DFT results

In0.1875Al0.125Ga0.6875As0.375P0.625/GaAs0.5625P0.4375 on GaAs(001)
functional: HSE06 + SOC
conduction-band offset (GaAs0.5625P0.4375 minus In0.1875Al0.125Ga0.6875As0.375P0.625): 0.00517 eV
valence-band offset (In0.1875Al0.125Ga0.6875As0.375P0.625 minus GaAs0.5625P0.4375): -0.152 eV
calculated E_g(In0.1875Al0.125Ga0.6875As0.375P0.625): 1.82 eV
calculated E_g(GaAs0.5625P0.4375): 1.67 eV

F-43m boron arsenide (110) grown on Pna21 zinc silicon nitride (010)
functional: r²SCAN+rVV10 with HSE06 band edges
valence-band offset (BAs minus ZnSiN2): 2.29 eV
conduction-band offset (BAs minus ZnSiN2): -0.835 eV

I41/amd dimolybdenum nitride (001)/I-4 zinc aluminum telluride (100)
functional: r²SCAN+rVV10
remark: this method failed a lab check: work of separation
work of separation W_sep: 1.35 J/m^2

Fm-3m lithium iodide (110) grown on F-43m indium phosphide (110), fit 2
functional: r²SCAN+rVV10 with HSE06 band edges
valence-band offset (LiI minus InP): -1.04 eV
conduction-band offset (LiI minus InP): 2.54 eV

Cmcm zirconium disilicide (021)/R-3 bismuth triiodide (01-12)
functional: r²SCAN+rVV10
shortest interfacial contact distance: 2.57 Å
interface dipole barrier: -0.0400 eV

Fm-3m lead (111)/R-3 calcium hexafluoroplatinate (01-12) interface
functional: r²SCAN+rVV10 with HSE06 band edges
remark: this method failed a lab check: a barrier's change between two metals on one substrate
Schottky barrier Φ_n: 1.10 eV
Schottky barrier Φ_p: 3.55 eV

P-3m1 BaMg2P2 (10-11)/P63mc beryllium oxide (10-10)
functional: r²SCAN+rVV10
work of separation W_sep: 0.611 J/m^2
shortest interfacial contact distance: 2.23 Å
interface dipole barrier: -0.199 eV

F-43m AlSb(110) on P4/nmm LaCuOSe(100)
functional: r²SCAN+rVV10 with HSE06 band edges
valence-band offset (AlSb minus LaCuOSe): 0.787 eV
conduction-band offset (AlSb minus LaCuOSe): -0.283 eV